- 4H-silicon carbide, carbon–arsenic complex (C_i–As_Si), polytype 4H, total charge Q = 0, local symmetry Cs: HSE06 at r2SCAN's lattice bond length r(C–C) in the defect center 1.399 angstrom